Simulation summary

| compound | symmetry | theory | computed electronic band gap [eV] | measured |
|---|---|---|---|---|
| ZnO | P42/mnm | GW (G0W0@PBE) | 1.90 | ZnO (wurtzite, P63mc): band gap 3.44 eV (low temperature) |